Relaxed structures from a DFT study of an ordered monolayer of the carboxylic acid C7H5F9O2 (R-COOH → RCOO* + ½ H2, R = 1H,1H,2H,2H-perfluorohexyl) on bare Ru(0001)

They can include metastable forms, forms that only their symmetry keeps from distorting, and reference structures, such as a clean host or a free molecule. Many lattices were held, and may come from another functional. Learned potentials proposed many of the starting structures, and made any amorphous part.

A slab (14 C, 18 F, 8 H, 4 O and 40 Ru atoms), relaxed in rev-vdW-DF2 with the first 20 atoms held:
84
Lattice="-8.091 -4.6713 0 1.3485 -7.007 0 0 0 36" pbc="T T F"
Ru -6.742 -10.121 1
Ru -5.394 -7.786 1
Ru -2.697 -7.786 1
Ru -6.743 -5.45 1
Ru -4.045 -5.45 1
Ru -1.348 -5.45 1
Ru -5.394 -3.114 1
Ru -2.697 -3.114 1
Ru 0 -3.114 1
Ru -1.349 -0.779 1
Ru -6.743 -8.564 3.126
Ru -4.046 -8.564 3.126
Ru -5.394 -6.228 3.126
Ru -2.697 -6.228 3.126
Ru 0 -6.228 3.126
Ru -6.743 -3.893 3.126
Ru -4.046 -3.893 3.126
Ru -1.349 -3.893 3.126
Ru -2.697 -1.557 3.126
Ru 0 -1.557 3.126
Ru -6.746 -10.126 5.279
Ru -5.4 -7.786 5.275
Ru -2.699 -7.793 5.258
Ru -6.739 -5.455 5.284
Ru -4.045 -5.459 5.267
Ru -1.351 -5.448 5.273
Ru -5.4 -3.121 5.262
Ru -2.692 -3.119 5.273
Ru 0.006 -3.122 5.278
Ru -1.35 -0.781 5.275
Ru -4.011 -8.597 7.316
Ru -1.394 -8.589 7.314
Ru -2.701 -6.221 7.32
Ru -6.7 -3.875 7.318
Ru -4.034 -3.882 7.331
Ru -1.384 -3.898 7.323
Ru -6.72 -8.568 7.374
Ru -5.378 -6.239 7.364
Ru -0.017 -6.241 7.356
Ru -0.041 -1.545 7.37
O -5.401 -6.457 9.43
O -0.025 -6.429 9.427
O -6.526 -8.428 9.466
O -0.271 -1.399 9.476
C -5.963 -7.433 10.036
C 0.441 -7.449 10.038
C 0.138 -7.556 11.515
C -5.922 -7.414 11.545
H -0.876 -7.995 11.585
H -0.397 -5.451 11.617
H -6.083 -5.25 11.659
H -4.423 -5.849 11.806
H -5.243 -8.219 11.88
H -6.925 -7.681 11.912
H -0.523 -1.262 11.989
C -5.467 -6.056 12.087
C 0.171 -6.189 12.204
H -6.884 -10.5 12.283
F -1.79 -6.492 13.517
C -0.428 -6.252 13.595
C -5.577 -6.007 13.595
F -6.03 -3.677 13.563
F -0.909 -3.94 13.736
F -3.932 -4.324 13.884
F -6.866 -6.325 13.987
F -4.738 -6.938 14.164
C -5.234 -4.61 14.197
F -6.969 -9.287 14.338
F 0.117 -7.29 14.316
C -0.213 -4.928 14.395
C -5.442 -4.451 15.738
F -4.444 -9.085 15.807
C -0.629 -4.926 15.898
F -1.961 -5.205 15.984
F -6.765 -4.631 16.024
F -0.931 -2.532 16.037
F -3.737 -2.783 16.121
C -5.04 -3.064 16.34
F -4.714 -5.407 16.383
F 0.067 -5.894 16.561
C -0.36 -3.584 16.66
F -7.123 -8.031 16.77
F -5.256 -3.101 17.674
F -0.884 -3.69 17.903

A slab (14 C, 18 F, 8 H, 4 O and 40 Ru atoms), relaxed in rev-vdW-DF2 with the first 20 atoms held:
84
Lattice="1.3485 11.6784 0 -5.394 0 0 0 0 36" pbc="T T F"
Ru -2.697 1.557 1
Ru 0 1.557 1
Ru -4.045 3.893 1
Ru -1.348 3.893 1
Ru -2.697 6.228 1
Ru 0 6.228 1
Ru -4.045 8.564 1
Ru -1.349 8.564 1
Ru -2.697 10.9 1
Ru 0 10.9 1
Ru -4.045 0.779 3.126
Ru -1.349 0.779 3.126
Ru -2.697 3.114 3.126
Ru 0 3.114 3.126
Ru -4.045 5.45 3.126
Ru -1.349 5.45 3.126
Ru -2.697 7.786 3.126
Ru 0 7.786 3.126
Ru -4.045 10.121 3.126
Ru -1.349 10.121 3.126
Ru -2.702 1.55 5.267
Ru 0.001 1.56 5.269
Ru -4.045 3.884 5.254
Ru -1.35 3.89 5.26
Ru -2.7 6.225 5.263
Ru -0.002 6.225 5.276
Ru -4.051 8.558 5.263
Ru -1.344 8.562 5.276
Ru -2.697 10.899 5.277
Ru -0.001 10.89 5.256
Ru -1.334 0.811 7.307
Ru -2.677 3.115 7.317
Ru -0.02 3.112 7.317
Ru -1.374 5.419 7.311
Ru -2.688 7.789 7.305
Ru -4.063 10.111 7.302
Ru -4.05 0.776 7.356
Ru -4.057 5.44 7.364
Ru 0.004 7.769 7.382
Ru -1.359 10.13 7.372
O -4.034 0.571 9.43
O -4.183 5.574 9.446
O 0.136 7.574 9.498
O -1.573 10.269 9.47
C -2.207 11.228 10.03
C 0.709 6.579 10.058
F -1.989 1.742 11.428
H -3.493 10.586 11.539
C -2.516 11.099 11.5
C -4.534 6.542 11.563
H -4.594 1.465 11.651
H 0.639 8.704 11.704
H -3.467 6.344 11.757
H 0.325 5.65 11.93
H -1.791 10.426 11.98
C -4.008 0.747 12.246
C 0.393 7.805 12.291
H -0.696 7.802 12.444
C -2.673 1.372 12.574
F -3.331 3.647 12.756
F -1.858 0.459 13.229
H -4.536 0.581 13.193
F -0.542 3.275 13.181
F -2.937 8.002 13.445
C -2.801 2.62 13.5
C -4.31 7.908 13.635
F -4.137 10.247 13.925
F -1.716 5.515 13.972
C -1.493 3.135 14.157
F -4.53 6.779 14.394
F -0.685 9.297 14.419
F -3.664 2.31 14.517
C 0.671 9.14 14.492
C -1.613 4.515 14.881
F -1.065 2.226 15.077
F -0.501 4.716 15.619
F -2.689 4.554 15.694
C -4.322 9.092 16.001
F -3.062 8.579 16.129
F -3.311 11.26 16.265
F -0.107 11.129 16.471
F 0.195 8.284 16.662
C 1.062 10.489 16.706
F -4.191 10.313 18.037

A slab (14 C, 18 F, 8 H, 4 O and 40 Ru atoms), relaxed in rev-vdW-DF2 with the first 20 atoms held:
84
Lattice="-8.091 -4.6713 0 1.3485 -7.007 0 0 0 36" pbc="T T F"
Ru -6.742 -10.121 1
Ru -5.394 -7.786 1
Ru -2.697 -7.786 1
Ru -6.743 -5.45 1
Ru -4.045 -5.45 1
Ru -1.348 -5.45 1
Ru -5.394 -3.114 1
Ru -2.697 -3.114 1
Ru 0 -3.114 1
Ru -1.349 -0.779 1
Ru -6.743 -8.564 3.126
Ru -4.046 -8.564 3.126
Ru -5.394 -6.228 3.126
Ru -2.697 -6.228 3.126
Ru 0 -6.228 3.126
Ru -6.743 -3.893 3.126
Ru -4.046 -3.893 3.126
Ru -1.349 -3.893 3.126
Ru -2.697 -1.557 3.126
Ru 0 -1.557 3.126
Ru -6.75 -10.127 5.268
Ru -5.399 -7.783 5.271
Ru -2.687 -7.786 5.252
Ru -6.739 -5.45 5.304
Ru -4.055 -5.46 5.274
Ru -1.352 -5.442 5.268
Ru -5.399 -3.12 5.27
Ru -2.698 -3.119 5.263
Ru 0.007 -3.116 5.285
Ru -1.341 -0.785 5.274
Ru -3.994 -8.556 7.33
Ru -0.036 -6.265 7.342
Ru -5.378 -6.212 7.334
Ru -2.722 -6.194 7.315
Ru -4.033 -3.928 7.332
Ru -1.387 -3.892 7.323
Ru -2.704 -1.599 7.295
Ru -5.389 -10.859 7.368
Ru -6.742 -8.587 7.35
Ru -0.007 -1.567 7.391
O -6.046 -9.574 9.274
O -0.218 -6.596 9.398
O -4.031 -8.563 9.464
O -0.253 -1.434 9.491
C -5.228 -8.734 9.847
C 0.362 -7.543 10.033
H -6.633 -7.333 10.512
H -4.147 -6.452 10.716
C -5.777 -7.879 10.958
F -6.071 -4.941 11.364
C 0.104 -7.613 11.521
C -4.743 -6.903 11.526
H -0.949 -7.927 11.648
H -0.255 -5.471 11.63
H -6.204 -8.518 11.742
H -0.604 -1.373 11.974
H -6.698 -10.643 12.094
H -4.046 -7.413 12.209
C 0.329 -6.238 12.164
C -5.427 -5.779 12.269
F -3.414 -4.524 12.308
F -4.148 -9.809 12.802
F -6.405 -6.263 13.117
C -4.449 -4.917 13.122
C -0.076 -6.217 13.621
F -1.422 -6.5 13.746
F -0.687 -3.929 13.716
C -5.055 -3.65 13.792
F -6.637 -9.1 13.998
F -3.024 -2.391 13.982
F -3.954 -5.717 14.114
F 0.603 -7.18 14.337
C 0.174 -4.829 14.295
F -6.11 -4.024 14.565
C -4.097 -2.81 14.691
F -3.425 -8.729 15.13
C 0.015 -4.762 15.845
F -3.679 -3.521 15.756
F -0.85 -2.521 16.045
F -6.76 -7.441 16.148
F -1.211 -5.254 16.191
F 0.984 -5.532 16.42
C 0.143 -3.331 16.468
F 0.065 -3.442 17.813

A slab (7 C, 9 F, 4 H, 2 O and 24 Ru atoms), relaxed in rev-vdW-DF2 with the first 12 atoms held:
46
Lattice="-1.3485 7.007 0 -5.394 0 0 0 0 36" pbc="T T F"
Ru -5.394 1.557 1
Ru -2.697 1.557 1
Ru -4.045 3.893 1
Ru -1.349 3.893 1
Ru -5.394 6.228 1
Ru -2.697 6.228 1
Ru -4.045 0.779 3.126
Ru -1.349 0.779 3.126
Ru -5.394 3.114 3.126
Ru -2.697 3.114 3.126
Ru -4.045 5.45 3.126
Ru -1.349 5.45 3.126
Ru -5.396 1.56 5.256
Ru -2.693 1.558 5.256
Ru -4.044 3.888 5.269
Ru -1.348 3.89 5.263
Ru -5.393 6.227 5.269
Ru -2.693 6.229 5.273
Ru -4.048 0.732 7.314
Ru -1.348 0.749 7.326
Ru -4.042 5.492 7.313
Ru -1.35 5.477 7.316
Ru -5.382 3.115 7.355
Ru -2.708 3.115 7.357
O -5.179 3.113 9.435
O -2.907 3.116 9.436
C -4.044 3.08 10.019
F -6.349 5.258 11.285
C -4.02 2.916 11.519
H -3.837 1.841 11.7
H -0.787 2.865 11.765
H -3.146 3.451 11.913
C -5.301 3.317 12.249
F -4.357 5.537 12.21
C -5.539 4.825 12.314
F -0.67 0.15 12.881
H -5.246 2.934 13.278
C -6.208 5.243 13.663
F -4.046 0.481 13.756
F -1.979 4.525 13.79
C -6.548 6.752 13.858
F -5.369 4.873 14.685
C -0.451 0.125 15.234
F -0.727 1.455 15.215
F -2.951 6.461 15.442
F -6.347 6.886 16.255

A slab (7 C, 9 F, 4 H, 2 O and 24 Ru atoms), relaxed in rev-vdW-DF2 with the first 12 atoms held:
46
Lattice="-1.3485 7.007 0 -5.394 0 0 0 0 36" pbc="T T F"
Ru -5.394 1.557 1
Ru -2.697 1.557 1
Ru -4.045 3.893 1
Ru -1.349 3.893 1
Ru -5.394 6.228 1
Ru -2.697 6.228 1
Ru -4.045 0.779 3.126
Ru -1.349 0.779 3.126
Ru -5.394 3.114 3.126
Ru -2.697 3.114 3.126
Ru -4.045 5.45 3.126
Ru -1.349 5.45 3.126
Ru -5.391 1.552 5.255
Ru -2.697 1.554 5.263
Ru -4.044 3.888 5.258
Ru -1.344 3.892 5.27
Ru -5.397 6.222 5.269
Ru -2.692 6.231 5.272
Ru -4.03 0.772 7.321
Ru -1.365 0.782 7.319
Ru -2.718 3.079 7.305
Ru -4.033 5.482 7.311
Ru -5.393 3.112 7.375
Ru -1.353 5.444 7.372
O -1.431 5.156 9.449
O -5.564 3.268 9.467
C -0.92 4.139 10.033
H -3.053 2.708 10.852
H -1.589 1.742 11.178
C -2.173 2.613 11.513
C -1.302 3.886 11.468
H -1.853 4.756 11.851
H -5.788 3.737 12.072
F -4.615 1.151 12.314
F -2.728 0.008 12.536
C -2.672 2.364 12.919
C -3.472 1.031 13.071
F -3.509 3.394 13.315
F -1.621 2.341 13.81
F -1.759 6.335 13.896
F -5.287 5.248 14.292
C -3.872 0.63 14.529
C -6.038 6.31 14.662
F -4.619 1.632 15.073
F -2.744 0.462 15.279
F -6.404 6.152 15.951

A slab (7 C, 9 F, 4 H, 2 O and 24 Ru atoms), relaxed in rev-vdW-DF2 with the first 12 atoms held:
46
Lattice="-1.3485 7.007 0 -5.394 0 0 0 0 36" pbc="T T F"
Ru -5.394 1.557 1
Ru -2.697 1.557 1
Ru -4.045 3.893 1
Ru -1.349 3.893 1
Ru -5.394 6.228 1
Ru -2.697 6.228 1
Ru -4.045 0.779 3.126
Ru -1.349 0.779 3.126
Ru -5.394 3.114 3.126
Ru -2.697 3.114 3.126
Ru -4.045 5.45 3.126
Ru -1.349 5.45 3.126
Ru -5.391 1.558 5.259
Ru -2.699 1.559 5.256
Ru -4.046 3.888 5.264
Ru -1.346 3.884 5.269
Ru -5.39 6.229 5.269
Ru -2.696 6.227 5.269
Ru -4.047 0.749 7.326
Ru -1.352 0.733 7.32
Ru -4.046 5.48 7.313
Ru -1.345 5.495 7.307
Ru -5.405 3.118 7.367
Ru -2.687 3.11 7.352
O -2.49 3.157 9.416
O -5.616 3.234 9.455
C -1.367 3.274 10.021
H -2.999 5.019 11.086
H -1.4 5.735 11.431
C -1.445 3.546 11.503
C -2.096 4.928 11.711
H -2.079 2.767 11.958
H -5.837 3.502 11.951
F -4.246 6.649 12.671
F -0.871 0.466 13.058
C -2.506 5.115 13.156
F -3.459 4.171 13.501
C -3.122 6.515 13.454
F -1.425 4.932 13.991
F -3.853 1.438 14.449
C -3.515 6.797 14.942
F -1.844 2.167 14.986
C -2.766 1.207 15.221
F -4.443 5.879 15.336
F -2.405 6.677 15.728
F -3.138 1.272 16.517

A slab (7 C, 9 F, 4 H, 2 O and 28 Ru atoms), relaxed in rev-vdW-DF2 with the first 14 atoms held:
50
Lattice="-5.394 -4.6713 0 1.3485 -7.007 0 0 0 36" pbc="T T F"
Ru -4.045 -10.121 1
Ru -2.697 -7.786 1
Ru 0 -7.786 1
Ru -4.045 -5.45 1
Ru -1.348 -5.45 1
Ru -2.697 -3.114 1
Ru 0 -3.114 1
Ru -4.045 -8.564 3.126
Ru -1.348 -8.564 3.126
Ru -2.697 -6.228 3.126
Ru 0 -6.228 3.126
Ru -4.045 -3.893 3.126
Ru -1.348 -3.893 3.126
Ru 0 -1.557 3.126
Ru -4.045 -10.129 5.277
Ru -2.689 -7.782 5.271
Ru -0.004 -7.787 5.264
Ru -4.044 -5.458 5.28
Ru -1.343 -5.451 5.28
Ru -2.694 -3.114 5.266
Ru -0.006 -3.106 5.273
Ru -4.047 -8.621 7.318
Ru -1.364 -8.588 7.332
Ru 0.009 -6.214 7.326
Ru -4.04 -3.853 7.322
Ru -1.339 -3.894 7.331
Ru -2.694 -6.227 7.375
Ru -0.006 -1.554 7.376
O -2.916 -6.267 9.466
O 0.206 -1.585 9.458
C -4.054 -6.318 10.044
F -3.317 -3.65 11.206
C -4.075 -6.536 11.539
H -3.896 -7.615 11.693
H -2.026 -5.853 11.817
H 0.312 -1.648 11.91
F -0.791 -8.416 12.338
C -3.006 -5.759 12.308
C -3.343 -4.288 12.433
F -4.622 -4.12 12.938
F -1.082 -3.782 12.957
H -2.92 -6.162 13.328
C -2.363 -3.54 13.387
C -1.191 -9.002 13.505
F -2.511 -8.7 13.714
F -0.47 -6.986 14.531
F -2.501 -4.08 14.642
F -0.433 -1.686 14.634
C -0.389 -8.331 14.671
F -0.902 -8.668 15.871

A slab (7 C, 9 F, 4 H, 2 O and 28 Ru atoms), relaxed in rev-vdW-DF2 with the first 14 atoms held:
50
Lattice="-5.394 -4.6713 0 1.3485 -7.007 0 0 0 36" pbc="T T F"
Ru -4.045 -10.121 1
Ru -2.697 -7.786 1
Ru 0 -7.786 1
Ru -4.045 -5.45 1
Ru -1.348 -5.45 1
Ru -2.697 -3.114 1
Ru 0 -3.114 1
Ru -4.045 -8.564 3.126
Ru -1.348 -8.564 3.126
Ru -2.697 -6.228 3.126
Ru 0 -6.228 3.126
Ru -4.045 -3.893 3.126
Ru -1.348 -3.893 3.126
Ru 0 -1.557 3.126
Ru -4.041 -10.129 5.273
Ru -2.684 -7.785 5.274
Ru 0.006 -7.781 5.264
Ru -4.044 -5.454 5.28
Ru -1.346 -5.453 5.267
Ru -2.701 -3.111 5.276
Ru 0 -3.112 5.276
Ru -4.089 -8.538 7.322
Ru -2.696 -6.237 7.332
Ru -0.01 -6.206 7.331
Ru -1.314 -3.923 7.319
Ru 0.014 -1.57 7.326
Ru -1.335 -8.562 7.374
Ru -4.046 -3.894 7.377
O -1.326 -8.813 9.45
O -3.944 -3.689 9.464
C -1.918 -9.779 10.041
F -3.802 -7.648 11.029
C -3.125 -2.86 11.541
H -2.852 -3.899 11.784
H -3.924 -10.083 11.901
H -2.308 -2.202 11.853
F -0.1 -1.143 12.179
C -3.063 -9.53 12.308
C -3.392 -8.05 12.285
F -2.281 -7.292 12.608
F -0.235 -3.757 12.974
C -4.52 -7.685 13.299
H -2.938 -9.827 13.36
C -4.949 -6.188 13.375
F -3.85 -5.409 13.618
F 0.37 -6.886 14.335
F -1.692 -1.957 14.413
C -0.594 -1.169 14.495
F -4.107 -8.059 14.554
F -0.051 -1.304 15.721

A slab (7 C, 9 F, 4 H, 2 O and 28 Ru atoms), relaxed in rev-vdW-DF2 with the first 14 atoms held:
50
Lattice="-5.394 -4.6713 0 1.3485 -7.007 0 0 0 36" pbc="T T F"
Ru -4.045 -10.121 1
Ru -2.697 -7.786 1
Ru 0 -7.786 1
Ru -4.045 -5.45 1
Ru -1.348 -5.45 1
Ru -2.697 -3.114 1
Ru 0 -3.114 1
Ru -4.045 -8.564 3.126
Ru -1.348 -8.564 3.126
Ru -2.697 -6.228 3.126
Ru 0 -6.228 3.126
Ru -4.045 -3.893 3.126
Ru -1.348 -3.893 3.126
Ru 0 -1.557 3.126
Ru -4.038 -10.122 5.278
Ru -2.688 -7.784 5.277
Ru -0.001 -7.797 5.274
Ru -1.353 -5.45 5.272
Ru -4.044 -5.449 5.281
Ru -2.692 -3.121 5.264
Ru -0.001 -3.116 5.264
Ru -4.082 -8.583 7.319
Ru 0.048 -6.205 7.321
Ru -4.062 -3.894 7.327
Ru -1.322 -3.899 7.333
Ru -0.005 -1.554 7.329
Ru -1.343 -8.573 7.376
Ru -2.701 -6.232 7.374
O -1.44 -8.375 9.462
O -2.676 -6.468 9.457
C -2.083 -7.435 10.045
F -0.94 -4.643 11.026
C -2.162 -7.492 11.552
H -2.06 -8.545 11.852
H -3.151 -7.132 11.857
H -0.071 -6.898 11.853
C -1.278 -5.184 12.249
C -1.067 -6.689 12.274
F -0.176 -2.345 12.255
F -2.6 -4.858 12.49
F 0.9 -4.769 13.093
H -1.053 -7.003 13.328
C -0.418 -4.466 13.339
C -0.547 -2.915 13.441
F -1.851 -2.586 13.696
F -3.773 -7.201 14.436
F 0.154 -0.895 14.467
F -0.755 -4.983 14.565
C 0.306 -2.238 14.568
F -0.106 -2.627 15.791
